Computed values

amorphous InZnO_x (In/Zn = 2/1), In atom (bonded to 6 O; 3.47 Å from the defect) at interstitial H (charge -1; as H on metal; nearest metals In at 1.8 Å, In at 2.0 Å, Zn at 2.9 Å, Zn at 3.1 Å and In at 3.4 Å) / LAK on r2SCAN geometries (remark: such values missed their lab check, which had only other elements; a learned potential made the glass; usually not the lowest form at this charge; the sign means little, as η is near 1) / QCC C_Q for In-115: -213 MHz
2×1-reconstructed Si(100) slab with both atoms of every dimer singly Cl-terminated, surface Si atom (bonded to 3 Si, and to C of the adsorbate; 1.9 Å below the adsorbate-free surface's top heavy atom) beside reacted ZnMe2 (split into CH3ClZn (with Cl from the slab, with no bond to the surface) and CH3 (on Si)), surface coverage 0.85 nm⁻² / r2SCAN on r2SCAN+rVV10 geometries (remark: other products may be lower) / ground-state Bader charge of Si: 0.94 e / Q_Bader of Si (final state, incl. core-hole charge): -0.65 e
Ir(acac)(CO)2(ads) → Ir(CO)2(ads) + acac(ads) on Ir(211) at a precoverage of 5.5 H nm⁻², 1.82 nm² cell, acac: acetylacetonate / optB88-vdW//rev-vdW-DF2 (remark: the same calculation in rev-vdW-DF2 missed its lab check on clean surfaces' barriers) / transition-state energy referenced to the vapour-phase reactant: -2.47 eV / ETS(covered) − ETS(clean), both relative to the gas phase: 1.74 eV
Ge(001)-(2×1) with no spectator adsorbates around the reaction site, reaction SH* → S* + H* (decomposition of an adsorbed fragment; the group's H moves to a surface Ge atom that is two bonds from its site, and its S atom bonds to a surface Ge atom that is bonded to its site) at the two atoms of one dimer (Ge-SH and Ge-H), slab model with a 2.56 nm² lateral cell / RPBE//r2SCAN+rVV10 (remark: not checked against measurements) / energy change of the reaction: 0.18 eV
wet-etch cleavage of the Si-C bond of SiF3-CH2NH2 by HF2⁻ in water (cluster stand-in for an as-deposited or plasma-exposed low-k film), 3 additional explicit water molecules, 1 M etchant, associative mechanism / PBE0-D3(BJ)/SMD//B3LYP-D4 (remark: this method missed its lab check; no saddle was found, so a constrained structure stands in for it) / free energy of the Si–F bond-forming transition state TS1 relative to the isolated reactants at 25 °C: 11.4 kJ mol⁻¹
orthorhombic Hf0.5Zr0.5O2 sandwiched between W(001) electrodes with 6.0 additional O atoms/nm², O atom (bonded to 2 W at 2.03 to 2.45 Å and 2 Hf at 2.12 to 2.35 Å; 2.4 Å from the defect's centre; 1.7 Å into the orthorhombic Hf0.5Zr0.5O2 from the electrode's outer plane that the polarization points away from) at interstitial H (0.9 Å outside the electrode's outer plane that the polarization points away from) in a stack / r2SCAN ΔSCF (remark: atoms' shifts narrowly missed their lab check; one small model of the interface; the stack has a lower, rebuilt form; the shift's zero is unsure by a few tenths of an eV) / O 1s binding-energy shift relative to the defect-free orthorhombic Hf0.5Zr0.5O2 mean line, 3–5.5 Å from the metal interface: -0.68 eV
polar orthorhombic HfO2 with Ti substituting for 12.5% of the cations, epitaxial constraint: polar phase (001), biaxial strain +2%, orientation of lowest energy for this phase, 1 SQS, Hf28Ti4O64 / r2SCAN+rVV10 / average Bader charge of Ti: 2.36 e / average Bader charge of Hf: 2.73 e / average Bader charge of O: -1.34 e
near-interface As dangling bond back-bonded to three Ga atoms in HfO2/GaAs(110), 1.2 Å into the GaAs from interface 2, the lower (110) face of GaAs against HfO2, total charge 0, reaction: As• + NH3 → As-NH2 + H / DFT (r2SCAN) (remark: one path at one site in one model; the released atom ends up bonded, not free; not checked against measurements) / initial-state energy on the reaction path, measured from the bare neutral dangling bond and isolated NH3: -0.42 eV / energy of the final state with respect to the neutral dangling bond plus free NH3: 1.50 eV